Computed values

Formula; Symmetry; Case; Method; Remark; Result
beta-silicon nitride; P63/m; Pt interstitial, charge +1, spin 1/2, about Ci symmetry, nucleus: Si with 4 N at 1.71 to 1.77 Å, 2.84 Å from the atom with the most spin, mean of 2 alike; DD-PBE0 on HSE06 geometries; the isotropic part lacks core polarization; "²⁹Si isotropic hyperfine coupling constant -1.18 MHz; axial component b of the ²⁹Si hyperfine tensor (A∥ = a + 2b) -0.56 MHz"
AlN (wurtzite), Zn content 16.7% and Ti content 16.7% of cation sites; -; (0001) film at +3% biaxial strain, one quasi-random Al32Zn8Ti8N48 cell, single domain; r²SCAN+rVV10; this method missed its lab check; effective thin-film piezoelectric coefficient d33,f (substrate-clamped, along the surface normal) 12.51 pm/V
reaction MoF5(gas) + 5/2 HCHO(gas) ⟶ Mo(solid) + 5/2 CO(gas) + 5 HF(gas); -; -; ωB97M(2) with measured sublimation enthalpies; the same calculation in ωB97M-V missed its lab check; reaction enthalpy at 298 K -0.44 eV
tetragonal Ge1 Si3; P-4m2; Zn substituting for Ge, an ordered alloy; r²SCAN with HSE06 band edges; this method missed its lab check; "trap level Et − Ev (-/2-) 0.46 eV; trap depth Ec − Et (-/2-) 0.47 eV"
electron-induced heterolytic cleavage ZrOBr → ZrBr⁺ + O⁻ in the gas phase; -; -; PBE0-D3(BJ)//ωB97X-D3(BJ); not checked against measurements; thermochemical threshold at 0 K 12.84 eV
amorphous In-Ga-Zn oxide (In:Ga:Zn = 1:1:2); -; "O atom (bonded to 2 In and 1 Zn; to 2 In and 2 Zn without the defect; 3.64 Å from the defect) at an O vacancy (charge +2; the missing O was bonded to 2 Ga and 1 Zn; nearest metals Ga at 1.7 Å, Zn at 1.9 Å, Ga at 1.9 Å, Zn at 3.3 Å and In at 3.3 Å)"; LAK on r²SCAN geometries; "such values missed their lab check; a learned potential made the glass; the structure isn't a minimum in HSE06; includes a lasting rearrangement of the glass"; electric quadrupole coupling constant C_Q of the O-17 nucleus 3.46 MHz
Ru(0001) (clean surface); -; "H2O adsorbed on a full inhibitor layer of hexamethyldisilazane (bound by SiMe3(NHSiMe3) → Si2C6H18N* + ½ H2; 1.9 per nm²), 1.57 nm² cell, gas at 10 Pa"; transition-state theory on optB88-vdW//r²SCAN+rVV10; r2SCAN+rVV10 missed its lab check on layers' densities and losses; log₁₀ of the equilibrium fractional surface coverage of the undissociated molecule at 250 °C, reactions excluded -8.2
gaseous HfF3(OH); -; name: trifluoro(hydroxo)hafnium; ωB97M-V//ωB97X-D3(BJ); not checked against measurements; "IP_vert 12.95 eV; adiabatic ionization potential 12.00 eV; AEA 0.00 eV; negative-ion vertical detachment energy 1.78 eV"